According to HSE06 on r2SCAN geometries, a Zn atom (bonded to 5 O; to 4 O without the defect; 3.17 Å from the defect) at interstitial H (charge -1; as a hydroxyl; nearest metals Ga at 2.4 Å, Ga at 2.5 Å, Zn at 2.5 Å, Zn at 3.2 Å and In at 3.4 Å) in low-density amorphous InGaZnO<sub>4</sub> (4.75 g/cm³) (remark: such values missed their lab check; a learned potential made the glass; metals trap two of the electrons, and in HSE06 such forms are almost never as stable as charge +1; includes a lasting rearrangement of the glass) has a C_Q (e²qQ/h) of ⁶⁷Zn of 25.1 MHz.